Calculated properties

| Formula | Space group | System | Functional | Result |
|---|---|---|---|---|
| tetragonal Hf3 Te2 | I4/mmm, No. 139 | 2D sheet, 1 layer | r2SCAN+D3(BJ) | ΔE_f -0.62 eV/atom |
| double perovskite Ca₃TeO₆ | - | Ag incorporated on the Ca sublattice (AgCa) (6-fold site), 1 in 12 | HSE06 | computed widest gap in the density of states around E_F 2.789 eV; computed energy gap between occupied and unoccupied states 1.606 eV; net spin magnetic moment per cell 1 Bohr magnetons; maximum local spin moment 0.514 Bohr magnetons |